Computed values

Crystal	Space group	System	Functional	Remark	Result
LiNbO3-type zinc metagermanate	-	Pt substituting for Ge (PtGe), 1 in every 8 substituted	RS-DDH	-	calculated largest eigenvalue gap in the neighborhood of the Fermi level 3.846 eV; calculated HOMO-LUMO gap 3.846 eV
Na<sub>2</sub>LaO<sub>6</sub>I	R-3, no. 148	Cl substituting for O (ClO), 1 in every 18 substituted	HSE06	doubtful: a label or description may not fit the structure that was computed	⟨d<sub>NN</sub>⟩ at the dopant site 2.615 angstrom
Sr<sub>2</sub>Rh(311)	Fm-3m, no. 225	t<sub>film</sub> = 10.9 Å	optB88-vdW	doubtful: it includes the strain energy of another functional's geometry	surface energy σ 0.86 J m⁻²
Ba<sub>8</sub>Ca(100)	I4/mmm, no. 139	t<sub>film</sub> = 6.4 Å	HSE06	doubtful: it includes the strain energy of another functional's geometry	surface energy σ 0.36 J m⁻²
UAsS	I4/mmm	(100) surface, 7.6 Å film	LDA	-	electron work function 4.65 eV
Sc<sub>3</sub>As<sub>2</sub>S	-	(010) slab, ≈8 Å thick, Sc → Ga substitution at the outermost Sc sites	HSE06	doubtful	electron work function 5.02 eV
CoGaGe	Pnma, no. 62	-	r2SCAN	-	a-axis length 7.765 angstrom; b-axis lattice constant 3.991 angstrom; lattice parameter c 5.571 angstrom
ZrNb<sub>2</sub>C<sub>3</sub>(010)	Immm, no. 71	t<sub>film</sub> = 9.0 Å	PET-OMAD-S (machine-learned potential)	-	surface energy σ 1.60 J m⁻²
Ag<sub>4</sub>Ni<sub>5</sub>	C2/m, no. 12	-	r2SCAN	-	D<sub>calc</sub> 9.831 g/cm^3; mean nearest-neighbour (NN) spacing 2.516 angstrom; a-axis length 9.685 angstrom; b-axis lattice constant 2.773 angstrom; lattice parameter c 9.732 angstrom; angle between the a and c axes of the conventional cell 110.4 °
Ag3TeS3	P21/m	-	r2SCAN	-	average DOS within approximately ±0.4 eV of the Fermi level 0.209 states/eV per atom
Ba<sub>2</sub>Rh	P-3m1, no. 164	neutral native Rh interstitial (Rh<sub>i</sub>), periodic cell with 36 atoms	HSEsol	doubtful: the cells may differ in a second way, such as a distortion that only some of them made, so their differences needn't come from the stated change	average DOS within approximately ±0.4 eV of the Fermi level 0.538 states/eV per atom
Nb4B2SnAs	P-6m2	(11-20) surface, 8.3 Å film	PBEsol	-	average DOS within approximately ±0.2 eV of the Fermi level 0.578 states/eV per atom